DFT results

| compound | space group | functional | net moment [μB per atom] |
|---|---|---|---|
| rhombohedral Cu3O6Rh | No. 146 | r2SCAN meta-GGA | 0.2 |